First-principles data

Q: What does LDA give for Sb₂ScAlO₆ (R3m)?
A: The calculated energy gap is 3.24 eV.

Task: estimate the HSE06 result for AlLa₂Si (Pmc2₁).
Answer: calculated energy gap 0.00 eV

Q: What does HSE06 give for the Mn₃NaO₆ (010) surface (C2/m) (8.4 Å thick film)?
A: The calculated energy gap is 2.67 eV.

Task: estimate the HSE06 result for the RhSrF₆ (112̄0) surface (R3̄m) (7.2 Å thick film).
Answer: calculated energy gap 2.41 eV

Task: estimate the r2SCAN+D3(BJ)-ATM result for CdCaBaSb₂ (Cmc2₁).
Answer: calculated energy gap 0.63 eV

Q: What does HSE06 give for CdLiAgSiSe₃S (P1)?
A: The calculated energy gap is 2.22 eV.

Q: What does HSE06 give for the (10-11) surface of Co2CuSn4 (R-3m) (7.0 Å film)?
A: The calculated energy gap is 0.00 eV.

Task: estimate the HISS result for a thin film exposing the (010) face of BiSb₃Te₆ (~8 Å thick, indexed on the ordered crystal's axes).
Answer: calculated energy gap 1.13 eV